DFT results

HF* + * → F* + H* on Ni/Si-terminated NiSi(111), with * a surface site by rev-vdW-DF2 => F-H separation at the saddle point for the dissociating bond 1.07 Å, imaginary frequency of the transition state (magnitude, rigid slab) 317 cm^-1, total net Bader charge of the adsorbed species in the TS geometry -0.26 e, change in forward activation energy on including zero-point energy -0.09 eV
TiO₂:Sc,F (α-PbO₂ structure, 1 Sc_Ti and 1 F_O per cell of 16 f.u.), stress-free P1 structure, lowest-energy arrangement identified by r2SCAN+rVV10 (remark: not checked against measurements; the α-PbO2-type cell's phonons weren't tested) => average bond length at the Ti sites 1.939 Å, effective co-ordination number of titanium 5.5, average bond length at the Sc sites 2.058 Å, effective co-ordination number of scandium 5.9
Ga–Re pair (neutral atoms, isolated), lowest state found, E(AB) − E(A) − E(B) by scalar-relativistic ωB97M-V (remark: not checked against measurements; lacks spin-orbit coupling, which matters here) => E_int at R = 1.6 Å 11.69 eV, E_int at R = 1.8 Å 3.965 eV, E_int at R = 2 Å 0.854 eV, E_int at R = 2.2 Å -0.305 eV
Co_2 cluster on Si(100)-(2×1) with F on both dimer atoms, one apiece, minimum-energy geometry found, adsorbate–surface reaction allowed by PBEsol (remark: the same calculation in r2SCAN+rVV10 missed its lab check; an atom lies within the surface; it reacts with the surface, and a lower structure may well be missing) => energy gain per atom on clustering of isolated adatoms (positive if clustering is favourable) -0.04 eV, ΔE per atom relative to bulk metal 0.60 eV, per-atom atomization energy of the supported cluster, to free atoms and the bare surface 5.22 eV